{"compound": "an adatom of Ru on free-standing monolayer 2H-MoSe2", "method": "dielectric-dependent range-separated hybrid r²SCAN", "remark": "the same atoms are lower as another defect; such values missed their lab check", "transition level above valence band (+1/0) [eV]": 0.91, "transition level below conduction band (+1/0) [eV]": 1.53, "transition level relative to the vacuum level (+1/0) [eV]": -5.08, "transition level above valence band (0/-1) [eV]": 1.95, "transition level below conduction band (0/-1) [eV]": 0.48, "transition level relative to the vacuum level (0/-1) [eV]": -4.03}